Computed values

crystal  space group  system  functional  remark  result
Rh(111) with adsorbed CCHCHCHCCHCHC  -  -  RPBE//rev-vdW-DF2  the same calculation in rev-vdW-DF2 missed its lab check  E_form using CH4 gas and H2 gas as references 10.43 eV
gaseous MoCp(OH)  -  name: (cyclopentadienyl)(hydroxo)molybdenum  binary-encounter-Bethe (BEB) theory on Hartree-Fock orbitals with an ωB97M-V threshold  not checked against measurements; Hartree-Fock's electronic state may differ from DFT's  total cross section for ionization by electron impact at 8 eV 0.250 Å²; total cross section for ionization by electron impact at 10 eV 0.933 Å²; total cross section for ionization by electron impact at 12 eV 2.18 Å²; total cross section for ionization by electron impact at 15 eV 4.06 Å²; total cross section for ionization by electron impact at 20 eV 7.69 Å²; total cross section for ionization by electron impact at 30 eV 12.9 Å²
gas-phase reaction HfCp2Cl2 + HOSiH2OSiH2OH → Hf(OSiH2OSiH2OH)CpCl2 + CpH  -  path: direct proton transfer from the second OH; second reactant: a molecular model of a pair of neighbouring silanols; surface modeled: silica  transition-state theory with Eckart tunneling on PBE0-D3(BJ)//ωB97X-D3(BJ)  not checked against measurements; part of the path wasn't followed, so the barrier may be higher; a far lower saddle may exist  log10 of the high-pressure-limit rate constant (cm³ molecule⁻¹ s⁻¹) at 100 °C -21.2; log10 of the high-pressure-limit rate constant (cm³ molecule⁻¹ s⁻¹) at 200 °C -20.5; log10 of the high-pressure-limit rate constant (cm³ molecule⁻¹ s⁻¹) at 300 °C -20.0; log10 of the high-pressure-limit rate constant (cm³ molecule⁻¹ s⁻¹) at 400 °C -19.6
gas-phase pre-insertion complex of NbCl5 and SiCl2 leading to Nb(SiCl3)Cl4  -  singlet  ωB97X-D3(BJ)  -  Nb–Cl separation for the bond that undergoes scission in the reaction 2.54 Å; bond order (Mayer) of the Nb–Cl bond broken on going from reactants to products 0.61; r(Nb–Si) for the bond made in the reaction 3.53 Å; MBO of the Nb–Si bond that forms in the reaction 0.03; r(Si–Cl) for the bond made in the reaction 2.33 Å; MBO of the Si–Cl bond that forms in the reaction 0.65
ZnGaInO4  P2/m, monoclinic  O_i–Si_Ga pair, with its cations ordered, in its lowest form at each charge  HSEsol  not checked against measurements  (+/-) charge transition level above the VBM 2.11 eV; pressure derivative of the (+1/-1) level position above the valence-band maximum -10 meV/GPa; shift per unit pressure of the (+1/-1) trap depth measured from the conduction band edge, E_C − E_T 33 meV/GPa
amorphous phase of In-Ga-Zn-O with 3:1:2 cation stoichiometry  -  O atom (neighbours Zn at 1.83 Å (which has 3 O), In at 2.09 Å (5 O), In at 2.11 Å (6 O); 2.98 Å from the defect) at an O vacancy (charge +2; the missing O was bonded to 2 In and 2 Zn; nearest metals Zn at 1.9 Å, In at 2.2 Å, In at 2.3 Å, Zn at 2.5 Å and In at 3.6 Å)  LAK ΔSCF on r2SCAN geometries  not checked against measurements; a learned potential made the glass; without the cell's charged background, about 0.2 eV higher per unit of positive charge  E_B(O 1s) − ⟨E_B(O 1s, defect-free film)⟩ 0.20 eV
SiOCH model surface of methylated a-SiO2 (2.8 Si-CH3/nm², 1.4 OH/nm²)  -  HCOOH adsorbed, 1.45 nm² cell  transition-state theory on r2SCAN+rVV10  not checked against measurements; one patch of a glass that a learned potential made; the slab may have a lower form  molecular desorption activation energy from the local Arrhenius slope at 250 °C 0.68 eV; lg(A/s⁻¹) for desorption of the undissociated molecule, T = 250 °C 16.6; lg(k_des/s⁻¹), molecular desorption, T = 150 °C 8.5; lg(k_des/s⁻¹), molecular desorption, T = 250 °C 10.0; lg(k_des/s⁻¹), molecular desorption, T = 350 °C 11.1; lg(k_des/s⁻¹), molecular desorption, T = 450 °C 11.8
amorphous phase of In-Ga-Zn-O with 1:1:2 cation stoichiometry  -  In atom (bonded to 4 O at 2.04 to 2.13 Å), defect-free, quenched sample 1  r²SCAN  such values missed their lab check, which had only other elements; a learned potential made the glass  quadrupole coupling constant C_Q of ¹¹⁵In -268 MHz; EFG asymmetry parameter η 0.84